Computed values

- GaZn3Pt4Sr2 (P-4m2, no. 115), neutral Pt vacancy defect (VPt) (site 1 of 3), calculated in a cell of 30 atoms: vdW-DF-cx DOS within ~0.4 eV of EF 0.361 states/eV per atom
- BaO2F (R3m, no. 160): DFT-PBEsol DOS within ~0.4 eV of EF 0.799 states/eV per atom
- Ti3Cu3O (Fd-3m), Bi substituting for Ti, 1 in 12: hybrid DFT (HSE06) DOS within ~0.4 eV of EF 0.481 states/eV per atom
- ZnRh3 (R-3m, no. 166), In-for-Zn substitution (InZn) (site 2 of 2), 1 in every 9 substituted: hybrid DFT (HSE06) DOS within ~0.4 eV of EF 0.607 states/eV per atom